{"compound": "diamond cubic Si", "system": "gallium-vacancy complex (Ga_Si–Va_Si), charge 0, spin 1/2, about Cs symmetry, nucleus: Si with 3 Si at 2.34 to 2.35 Å, with the most spin", "method": "HSE06", "site spin magnetisation (Voronoi-cell integration) [electrons]": 0.521, "PAW-sphere s spin population of the atom [electrons]": 0.037, "p contribution to the site's PAW-sphere spin magnetisation [electrons]": 0.172, "d-orbital spin population in the atom's PAW sphere [electrons]": -0.002}